Simulation summary

Calculations on orthorhombic BaCu2O4 (Fmmm, orthorhombic) (temperature: 300) with hybrid DFT (HSE06) yield a HSE06 lattice thermal conductivity κ_lat in the c direction at 300 K from the phonon Boltzmann equation of 3.60 W/m-K. Calculations on rhombohedral GaAlO3 (R-3, rhombohedral) (temperature: 300) with hybrid DFT (HSE06) yield a HSE06 lattice thermal conductivity κ_lat in the c direction at 300 K from the phonon Boltzmann equation of 17.14 W/m-K. Calculations on monoclinic PtGa2O5 (C2/m, monoclinic) (temperature: 300) with hybrid DFT (HSE06) yield a HSE06 lattice thermal conductivity κ_lat in the c direction at 300 K from the phonon Boltzmann equation of 15.11 W/m-K. With hybrid DFT (HSE06), we obtain for tetragonal Be6SiO8 (P-42m, tetragonal) (temperature: 300) a HSE06 lattice thermal conductivity κ_lat in the c direction at 300 K from the phonon Boltzmann equation of 108.79 W/m-K.